Calculations on C4H14Cl2N2 in P21/c, no. 14 with r2SCAN+rVV10 yield a C 2p PDOS per atom integrated over occupied states of 3.0, a mean energy of the filled carbon 2p states measured from the valence band edge of -4.28 eV, a H 1s PDOS per atom integrated over occupied states of 0.6, a mean energy of the filled hydrogen 1s states measured from the valence band edge of -5.22 eV, a N 2p PDOS per atom integrated over occupied states of 3.9 and a mean energy of the filled nitrogen 2p states measured from the valence band edge of -7.07 eV.